Simulation summary

Within r2SCAN+rVV10, single Br atom on free-standing h-BN (monolayer), four-atom vacancy of one N and its three neighbours, 6 rim–H terminations (placed at its deepest site) is found to have a maximum displacement of the membrane atoms of 2.07 angstrom and a total spin magnetic moment of 1 μB.